Calculated properties

HISS run on MgHfZrPd in P4mm, (110) surface, 13.8 Å film finished: density of states within about 0.2 eV of the Fermi energy = 0.602 states/eV per atom
optPBE-vdW run on Ba2Pd6GeAs in R-3m, rhombohedral, (11-20) face, 13.3 Å film finished: density of states within about 0.2 eV of the Fermi energy = 0.299 states/eV per atom
r²SCAN+D3(BJ) run on Ni2PTe2 in P63/mmc, hexagonal, 2D slab, 2 layers finished: density of states within about 0.2 eV of the Fermi energy = 0.492 states/eV per atom
DFT (PBEsol) run on Hf6FeNi in I4/mmm, tetragonal, (1 0 0) face, 4.5 Å film finished: density of states within about 0.2 eV of the Fermi energy = 1.131 states/eV per atom
HSE06 hybrid DFT run on Ni2AuZn in I-4m2, tetragonal finished: density of states within about 0.2 eV of the Fermi energy = 0.444 states/eV per atom, average vF = 5.589 10⁵ m/s
PBEsol+U run on MgY2Se3, slab model of the (001) surface, about 9 Å thick (on the ordered crystal's own axes), with Lu for the outermost Y finished: density of states within about 0.2 eV of the Fermi energy = 0.581 states/eV per atom
DFT-LDA run on SrMg2AuGa in I4mm, tetragonal, (1 0 0) face, 8.9 Å film finished: density of states within about 0.2 eV of the Fermi energy = 0.694 states/eV per atom
mBEEF run on YbCr2Si2 in I4/mmm, tetragonal, (1 0 0) face, 5.6 Å film (remark: doubtful; 4f moments left out) finished: density of states within about 0.2 eV of the Fermi energy = 0.587 states/eV per atom, spin polarisation near the Fermi level = -12.95 %, maximum local spin moment = 3.253 μ_B
DFT (PBEsol) run on HfTa4C5 in I4/m, tetragonal, (0 0 1) face, 4.5 Å film finished: density of states within about 0.2 eV of the Fermi energy = 0.359 states/eV per atom
DFT (PBEsol) run on face-centered cubic Rh, (0 0 1) face, 13.2 Å film finished: density of states within about 0.2 eV of the Fermi energy = 1.426 states/eV per atom
r2SCAN meta-GGA run on Ca2Cu3, slab model of the (10-10) surface, about 11 Å thick, with Li for the outermost Ca (remark: doubtful) finished: density of states within about 0.2 eV of the Fermi energy = 0.595 states/eV per atom
HSE12s run on Nb3TiC2Ge2 in P3m1, (11-20) surface, 7.9 Å film finished: density of states within about 0.2 eV of the Fermi energy = 0.412 states/eV per atom